Calculated properties

| Crystal | Symmetry | Case | Theory | ML-potential diffusion barrier for interstitial hydrogen along the most favourable path [eV] |
|---|---|---|---|---|
| PdSrP | P63/mmc | ion: H, by: interstitial, directions: 1 | a learned potential (on structures that it relaxed and DFT didn't) | 0.57 |